DFT results

compound & symmetry & method & refractive index at long wavelengths & electronic permittivity & refractive index at 589 nm & birefringence at long wavelengths & birefringence at 589 nm & Abbe number \\
\hline
BiYRb2S4 & #10 & r2SCAN+rVV10 shifted to the HSE06 gap & 2.42 & 5.86 & 2.60 & 0.182 & 0.245 & 10 \\
MnMg2AsO6 & #1 & r2SCAN+U shifted to the HSE06 gap & 1.99 & 3.97 & 2.06 & 0.168 & 0.209 & 18 \\